DFT results

Task: estimate the LAK on r²SCAN geometries result for an In atom (bonded to 5 O; 3.82 Å from the defect) (the higher in coupling of 2 such) at interstitial H (charge -1; as H on metal; nearest metals Zn at 1.7 Å, Zn at 1.7 Å, In at 2.7 Å, In at 3.2 Å and Zn at 3.4 Å) in amorphous multicomponent oxide with In, Ga and Zn cations in a mole ratio of 2:1:2 (remark: such values missed their lab check, which had only other elements; a learned potential made the glass; usually not the lowest form at this charge).
Answer: indium-115 quadrupolar coupling C_Q 152 MHz